## Co4GeSn (No. 187)
DFT (PBEsol) results
net magnetic moment μ: 0.32 μ_B/atom

## Bi2Sb2Se3Te3 (No. 8), -1% uniaxial strain along [010]
PET-OMat-S+D3(BJ) (machine-learned potential) results
atomic volume: 30.1 Å^3/atom